Calculated properties

Crystal  Symmetry  Case  Functional  Remark  Result
NiCl$_2$(10-14) with one added NiCl$_2$ unit  -  reaction NiBr2* → NiBr2(g) at the added Ni atom (originally bonded to 4 Cl), 1.44 nm² slab cell  RPBE//r2SCAN+rVV10  not checked against measurements; its electronic state is in doubt  energy change on desorption of the etch product 0.07 eV
bond-breaking step HCOOH* → CHOH* + O* on oxygen-precovered ruthenium (10-15), 8.9 O nm⁻²  -  slab cell with a surface area of 1.35 nm²  harmonic transition-state theory on RPBE//rev-vdW-DF2  the barrier may be too high, as the path starts above the reactants' lowest state; the layer rearranges into a higher form than its reference, and a lower one may exist; the search may have missed a lower arrangement of the layer  200 °C forward rate constant, log10(k/s⁻¹) -4.8; 300 °C forward rate constant, log10(k/s⁻¹) -1.8; 400 °C forward rate constant, log10(k/s⁻¹) 0.3; decadic logarithm of the reactive sticking coefficient at 300 °C in the absence of blocking by the layer -17.0
alpha-As$_2$Te$_3$  -  Rh$_{As}$, 4i Wyckoff site, 6 Te neighbours, mean distance 2.87 Å, most favourable growth conditions, Δμ_Rh = -1.93 eV and Δμ_As = -0.02 eV relative to the elemental phases  r2SCAN+rVV10 with HSE06 band edges  not checked against measurements  E$_f$(q = 0, E$_F$ = E$_{VBM}$) 0.71 eV
Ge(111) with a full layer of F, one on each top Ge atom  -  etch step (*Ge)2GeF2 + Cl(g) → (*Ge)GeClF2 + *Ge• (Cl• breaking the Ge-Ge back bond; once the site has reacted with 1 F2), 1.25 nm² slab cell  RPBE//r2SCAN+rVV10  not checked against measurements; an adsorbed atom starts beneath the surface; the path was followed in a higher electronic state; without the halogen atom's spin-orbit coupling  reaction energy relative to the separated reactants -1.76 eV
the reaction RhCp(CO)2* → Rh(CO)2* + (Cp)* on Rh(111) precovered with 5.7 CO per nm²  -  1.57 nm² cell  harmonic transition-state theory on rev-vdW-DF2  this method missed its lab check on clean surfaces' barriers; DFT didn't follow the whole path; may be too fast, as any rise to the separated fragments isn't counted  200 °C forward rate constant, log10(k/s⁻¹) 6.0; 300 °C forward rate constant, log10(k/s⁻¹) 7.2; 400 °C forward rate constant, log10(k/s⁻¹) 8.1; decadic logarithm of the reactive sticking coefficient at 300 °C in the absence of blocking by the layer 0.0
HF$_2$⁻-mediated Si–O bond scission in the SiO$_2$ model cluster Si(OSiH$_3$)(OH)$_2$-OSiH$_3$ in water  -  extra explicit waters: 2, etchant: 1 M, mechanism: associative  r2SCAN-D4/SMD//B3LYP-D4  this method missed its lab check  overall free-energy barrier ΔG‡ (25 °C, largest climb from the reactants or any earlier minimum) 45.2 kJ mol⁻¹; log10 of the Eyring rate constant per bond (s⁻¹) at 25 °C and 1 M etchant 4.9
non-crystalline Ga-Zn oxide of metal composition Ga:Zn = 1:5  -  O atom (neighbours Zn at 1.98 Å (which has 4 O), Zn at 1.98 Å (4 O), Zn at 2.00 Å (4 O), Zn at 2.04 Å (4 O); 2.73 Å from the defect) at an O vacancy holding one H (charge +1; as H on metal; the missing O was bonded to 5 Zn; nearest metals Zn at 1.9 Å, Zn at 2.3 Å, Zn at 2.3 Å, Zn at 2.4 Å and Zn at 2.7 Å)  LAK ΔSCF on r2SCAN geometries  not checked against measurements; a learned potential made the glass; without the cell's charged background, about 0.2 eV higher per unit of positive charge  O 1s chemical shift in binding energy, referenced to the average of all O sites in the defect-free film 0.23 eV
bixbyite In$_2$O$_3$  Ia-3, cubic  (Hf$_{In}$ + Mg$_{In}$) complex, charge +1, spin 1/2, on the In site with 6 O at a mean 2.18 Å and the In site with 6 O at a mean 2.19 Å, about C1 symmetry, nucleus: Hf with 6 O at 2.04 to 2.18 Å, part of the defect, 4.98 Å from the atom with the most spin  r2SCAN on HSE06 geometries  the isotropic part lacks core polarization  Hf-177 isotropic HFCC -0.10 MHz; ¹⁷⁷Hf anisotropic hyperfine parameter b (A∥ = a + 2b) 0.07 MHz
α-cristobalite SiO2(101) with 4.9 single silanols per nm²  -  band of the O-H stretch of OH bonded to Si (one mode per cell) at the reacting site after the step O-HfBr3* + H → O-HfBr2* + HBr (earlier: HfBr4 binds at O-H and loses Br as HBr), 1.6 nm² cell  r2SCAN+rVV10  such values missed their lab check in r2SCAN+rVV10; the product may have lower forms  ω$_{harm}$ 3817 cm⁻¹; anharmonic frequency (Morse estimate) 3630 cm⁻¹; harmonic frequency with H replaced by D 2780 cm⁻¹
4H-SiC  -  (N$_{C}$ + Si$_{C}$) complex, 4H polytype, charge 0, spin 1/2, on the hexagonal site of C and the quasi-cubic site of C, about Cs symmetry, nucleus: C with 4 Si at 1.85 to 1.89 Å, 1.87 Å from the atom with the most spin, mean of 2 alike  PBEsol on HSE06 geometries  this charge is never the stable one  isotropic ¹³C hyperfine coupling constant 17.6 MHz; ¹³C anisotropic hyperfine parameter b (A∥ = a + 2b) 1.97 MHz; net spin within the atom's Voronoi cell 0.028 electrons
amorphous phase of In-Ga-Zn-O with 1:4:1 cation stoichiometry  -  O atom (bonded to 1 In and 2 Ga; 3.55 Å from the defect) at interstitial H (charge -1; as H on metal; nearest metals Ga at 1.6 Å, Ga at 1.6 Å, Ga at 2.5 Å, Ga at 3.1 Å and Ga at 3.3 Å)  HSE06 on r2SCAN geometries  such values missed their lab check; a learned potential made the glass; usually not the lowest form at this charge; includes a lasting rearrangement of the glass  ¹⁷O C_Q 5.69 MHz
amorphous Al2O3 with 7.2 F per nm²  -  C atom (bonded to 3 H and C; one of 2 alike) of intact adsorbed acetylacetone (enol), coverage 0.90 per nm²  r2SCAN ΔSCF on r2SCAN+rVV10 geometries  not checked against measurements; one small patch, and a learned potential made the glass; the surface is metastable, as it has a lower form  carbon 1s core-level shift relative to C bonded to 3 H and C in acetylacetone vapour, averaged over 2 such atoms 0.54 eV; initial-state part of the C 1s shift (relative to C bonded to 3 H and C in gaseous Hacac, a mean over 2 such atoms) 1.31 eV; final-state (screening) part of the C 1s shift (relative to C bonded to 3 H and C in gaseous Hacac, a mean over 2 such atoms) -0.77 eV
gas-phase oxidative-addition pathway from Pt(CH$_2$CHCH$_2$)$_2$ + HBr to PtH(CH$_2$CHCH$_2$)$_2$Br  -  -  PBE0-D3(BJ)//ωB97X-D3(BJ)  the same calculation in ωB97M-V missed its lab check on transition metals' reaction enthalpies; the path may end in a higher isomer of the product  ΔH$_{rxn}$ at 298 K -13.2 kJ mol⁻¹
a Si dangling bond (backed by two C and one O) near the interface of SiO2 on 3C-SiC(001)  -  0.8 Å into the 3C-SiC from interface 1, total charge +1, reaction: Si-H + H on an anion → bare Si + H2  HSE06  one path at one site in one model; this method missed its lab check  total-energy change from initial to final state 0.24 eV
adsorbate-free Ti(0001) surface  -  ordered monolayer of the phosphonic acid C18H39O3P (R-PO(OH)2 → RPO3H* + ½ H2, R = octadecyl), coverage 3.37 molecules nm⁻², 1 per surface cell  BEEF-vdW on rev-vdW-DF2 geometries  not checked against measurements; r2SCAN+rVV10's magnetism here may be an artefact; a packing with broken molecules is lower, so the layer may not last; without spin, though the layer may be magnetic  monolayer formation energy per molecule from the uncoated substrate and the vapor (negative values favorable) -4.48 eV
InGaZnO$_4$ (amorphous)  -  O atom (bonded to 2 In, 1 Ga and 1 Zn; to 2 In and 2 Ga without the defect; 2.80 Å from the defect) at an O vacancy with one H 2.3 Å away (charge -1; as H on metal; the missing O was bonded to 1 In and 2 Ga; the metals nearest to the vacant site are Ga at 1.5 Å, Zn at 1.6 Å, Zn at 2.3 Å, Ga at 2.5 Å and Ga at 3.0 Å)  HSE06 on r2SCAN geometries  such values missed their lab check; a learned potential made the glass; metals trap two of the electrons, and in HSE06 such forms are almost never as stable as charge +1  ¹⁷O C_Q 3.88 MHz